With r²SCAN+rVV10, we obtain for tetragonal MoPd₆Zn (P4/mmm, #123) a heat of formation of -0.23 eV per atom.

With GGA-PBEsol, we obtain for TlMgGaCl6 (P312) a heat of formation of -1.38 eV per atom.

With r2SCAN meta-GGA, we obtain for tetragonal Ti₃Mo₂Ni (P4/mmm, #123) a heat of formation of -0.18 eV per atom.

Calculations on orthorhombic SiSeS (I2₁2₁2₁, #24) with LAK (remark: doubtful: it includes the strain energy of another functional's geometry) yield a heat of formation of -0.61 eV per atom.

Calculations on orthorhombic Sr₂RhZn (Amm2, #38) with DFT-LDA (remark: doubtful: it includes the strain energy of another functional's geometry) yield a heat of formation of -0.26 eV per atom.

With r2SCAN meta-GGA, we obtain for monoclinic Nb₆AlIn₂C₃ (Cm, #8) a heat of formation of -0.56 eV per atom.

Calculations on rhombohedral Ti₂PtN (R3̄m, #166) with PET-OMat-S (machine-learned potential) yield a heat of formation of -1.30 eV per atom.

With BEEF-vdW, we obtain for cubic MgHf₃N₄ (Pm3̄m, #221) a heat of formation of -1.61 eV per atom.

Calculations on KLiBe2As2 (P-3m1) with PET-OMAD-S+D3(BJ) (machine-learned potential) (remark: doubtful: it relaxed to a cell whose proportions differ from the given one's by over 8%) yield a heat of formation of -0.45 eV per atom.

In the lab, Ni2B (tetragonal, I4/mcm) shows a formation enthalpy of -63.8 kJ/mol (298 K). With GGA-PBEsol, we obtain for hexagonal Ni₂B (dinickel boride) (P6₃/mmc, #194) a heat of formation of -0.14 eV per atom.

In the lab, SnSb2Te4 (R-3m) shows a formation enthalpy of -140.4 kJ/mol (298 K, EMF). Calculations on rhombohedral SnSb₂Te₄ (R3̄m, #166) with rVV10 yield a heat of formation of -0.17 eV per atom.

With DFT-LDA, we obtain for Hf3NbC2Si2 (P3m1) (remark: doubtful: it includes the strain energy of another functional's geometry) a heat of formation of -0.80 eV per atom.

With PET-OMAD-S (machine-learned potential), we obtain for Nb2CuAl (I4/mmm) (remark: doubtful: it relaxed to a cell whose proportions differ from the given one's by over 8%) a heat of formation of -0.12 eV per atom.

With r2SCAN meta-GGA, we obtain for HfPtGa2 (Cmcm) a heat of formation of -0.77 eV per atom.

Calculations on orthorhombic Zr₂BC (Amm2, #38) with RPA@r²SCAN yield a heat of formation of -0.54 eV per atom.

Calculations on triclinic Sn₄Ge₂Si₃C₃ (P1, #1) with MACE-MPA-0 (machine-learned potential) yield a heat of formation of 0.57 eV per atom.